We ran r²SCAN on CaPt2Al5 (space group Immm, orthorhombic) and found that its free-carrier plasma energy without interband screening is 5.09 eV, its minimum Drude plasma frequency over polarization directions is 4.69 eV, its lowest-energy plasmon is 15.48 eV, its plasmonic quality factor −ε1/ε2 at 633 nm is 0.15, its αs (opaque sample) is 38 % and its daylight transmittance of a 10 nm film is 23 %.
When Y6RhPt5 (space group Immm, orthorhombic) is calculated with r²SCAN, the free-carrier plasma energy without interband screening is 5.91 eV, the minimum Drude plasma frequency over polarization directions is 5.59 eV, the lowest-energy plasmon is 10.93 eV, the plasmonic quality factor −ε1/ε2 at 633 nm is 0.61, the αs (opaque sample) is 38 % and the daylight transmittance of a 10 nm film is 45 %.